compound; space group; system; experiment; method; remark; result
tetragonal LaOF; -; -; LaOF (phase not stated): density 6.02 g/cm³; r2SCAN meta-GGA; -; "density 5.97 g/cm³; energy relative to the most stable decomposition products -58 meV atom⁻¹; crystal binding energy relative to isolated atoms 6.71 eV atom⁻¹"
TiCu2Cs2Te4; C222, orthorhombic; -; -; r2SCAN+rVV10; -; bulk modulus K 28 GPa
SrCaSn; Pnma; -; -; r2SCAN+rVV10; -; computed minimum direct band gap 0.55 eV
SrNi2As2O8; I41cd, tetragonal; -; -; r2SCAN+U; -; heat of formation -1.83 eV atom⁻¹
AlTi2Si3; Amm2, orthorhombic; -; -; r2SCAN meta-GGA; -; "second-highest principal plasma energy divided by the highest 0.72; solar absorptance αs (flat surface) 47 %; visible light transmittance of a film 10 nm thick 21 %; LSPR quality factor −ε′/ε″ (λ = 300 nm) 0.00; R at 300 nm 49 %; difference in reflectivity between polarization directions at a wavelength of 300 nm 7 points"
Ti4La3LiO12; Cm, monoclinic; -; -; r2SCAN+rVV10; -; "density 5.70 g/cm³; energy relative to the most stable decomposition products 15 meV atom⁻¹; crystal binding energy relative to isolated atoms 6.92 eV atom⁻¹; electronic density of states at the Fermi level N(EF) 0.25 per eV per atom"
ZrMo7; P4/mmm; -; -; r2SCAN with the coupling to phonons; -; electronic heat capacity coefficient γel (r2SCAN functional) 14.78 mJ/(mol K²)
c-Si; -; -; shear modulus 64.1 GPa, Young's modulus 160 GPa (300 K, nominal value); r2SCAN meta-GGA; -; "shear elastic modulus 69 GPa; Young's modulus E 166 GPa"
NiTi2O2(PO4)2; P21/c; -; -; Boltzmann equation in r2SCAN+U; without scattering by spins; "ratio of maximum to minimum directional lattice thermal conductivity at 300 K from the Boltzmann transport equation with r2SCAN+U 1.27; minimum over directions of the lattice thermal conductivity κl at 300 K from Boltzmann transport using r2SCAN with a Hubbard U correction 5.47 W m-1 K-1; directionally averaged κL at 300 K (BTE, r2SCAN+U) 6.06 W m-1 K-1; r2SCAN+U direction-averaged lattice thermal conductivity κL for 20 nm grains at 300 K 2.83 W m-1 K-1"
MgMo2O6; P21/c; -; -; HSE06 hybrid DFT; -; magnetic moment 0.00 μ_B/atom
Zr4C3O; Cmmm; (201) surface; -; r2SCAN meta-GGA; -; vacuum work function 2.86 eV
trechmannite (AgAsS2); -; (10-11) slab; -; r2SCAN+rVV10; -; E_vac − E_VBM 5.28 eV
RuMg8; I4/mmm, tetragonal; -; -; r2SCAN meta-GGA; -; "density 2.70 g/cm³; energy relative to the most stable decomposition products 47 meV atom⁻¹; crystal binding energy relative to isolated atoms 2.21 eV atom⁻¹; electronic density of states at the Fermi level N(EF) 0.29 per eV per atom"
ScSbSe2; R-3m; -; -; r2SCAN+rVV10; -; "shear elastic modulus 19 GPa; Young's modulus E 51 GPa"
6H-SiC; P63mc, hexagonal; temperature: 300, grain: 1; thermal conductivity 273 W/(m K) (6H, single crystal, along c, 300 K, semi-insulating); r2SCAN meta-GGA; -; κL along c at 300 K (r2SCAN-BTE) 267.32 W m-1 K-1
Li2Rb2SiO4; P-1, triclinic; -; -; ensemble Monte Carlo (on r2SCAN's valleys corrected by HSE06); -; "μe along the field (Monte Carlo, 600 K) 15 cm² V⁻¹ s⁻¹; average electron energy at 100 kV/cm and 600 K 0.083 eV; transient electron drift velocity averaged over the initial 50 nm at 100 kV/cm and 600 K 0.15 10⁷ cm/s; electron drift velocity at 100 kV/cm and 600 K 0.15 10⁷ cm/s"
LaNb8O14; Pbam; -; -; r2SCAN meta-GGA; -; heat of formation -2.78 eV atom⁻¹
Gd3CdAlS7; P63; -; -; r2SCAN meta-GGA; without scattering by spins; "BTE-calculated LTC along the a axis at 300 K using r2SCAN 1.25 W m-1 K-1; b-axis lattice thermal conductivity at 300 K from the Boltzmann transport equation with r2SCAN 1.25 W m-1 K-1; κL along c at 300 K (r2SCAN-BTE) 1.85 W m-1 K-1; r2SCAN-BTE orientationally averaged lattice thermal conductivity at 300 K in the isotopically pure limit 1.47 W m-1 K-1; largest eigenvalue of κ_lat (r2SCAN, phonon BTE, T = 300 K) 1.85 W m-1 K-1"
Mg4SiS6; Cc, monoclinic; -; -; r2SCAN meta-GGA; -; bulk modulus K 41 GPa
CoNiSi4; R-3m; -; -; anisotropic Eliashberg theory in r2SCAN; -; r2SCAN superconducting critical temperature from the anisotropic Eliashberg equations with any spin–orbit coupling (SOC) correction applied 0.0 K
Mo12NiSi3; Fm-3; -; -; r2SCAN meta-GGA; -; magnetic moment 0.00 μ_B/atom
orthorhombic GeS2; -; -; "density 2.94 g/cm³ (orthorhombic, 287 K); GeS2 (phase not stated): cohesive energy 3.63 eV per atom (heats of formation)"; r2SCAN+rVV10; -; "density 2.99 g/cm³; energy relative to the most stable decomposition products 6 meV atom⁻¹; crystal binding energy relative to isolated atoms 3.80 eV atom⁻¹"
Mg6Li; R-3, rhombohedral; -; -; r2SCAN meta-GGA; -; heat of formation -0.01 eV atom⁻¹
AlY; Cmcm, orthorhombic; -; -; r2SCAN meta-GGA; -; bulk modulus K 64 GPa